rev-vdW-DF2 predicts that CH₃OH* dissociation to CH₂OH* + H* at the (321) surface of molybdenum (remark: this method missed its lab check) has an activation barrier from the adsorbed reactant of 0.67 eV and an energy of the transition state relative to the gas-phase reactant of -0.37 eV.
RPBE//rev-vdW-DF2 predicts that the reaction Ru(chd)(CO)3* → Ru(cyclo[CH2CHCHCHCHCH])(CO)3* + H* on Ru(0001) (chd: 1,3-cyclohexadiene) has an activation barrier from the adsorbed reactant of 0.92 eV and an energy of the transition state relative to the gas-phase reactant of -0.27 eV.